First-principles data

According to r2SCAN ΔSCF, the complex formed by substitutional Ca on the Ga site and a N-site vacancy in wurtzite gallium nitride (charge 0, atom: N with 3 Ga at 1.89 to 1.90 Å and 1 Ca at 2.22 Å, 2.2 Å from the defect) (remark: such values missed their lab check) has an E_B(N 1s) − E_B(N 1s, perfect crystal) of -0.91 eV, an initial-state term of ΔE_B(N 1s) (defective minus perfect crystal) of -1.01 eV and a ΔE_B(N 1s) due to final-state effects (vs. the pristine host) of 0.10 eV.
According to HSE06 ΔSCF on r2SCAN+rVV10 geometries, an N atom (bonded to 3 H, and to Hf of the surface; donating an H bond to O) of intact adsorbed NH3 on bare monoclinic HfO2(001) (coverage 0.95 per nm²) (remark: not checked against measurements; the surface is metastable, as it has a lower form) has a ΔE_B(N 1s) relative to N bound to 3 H in NH3(g) of 0.55 eV.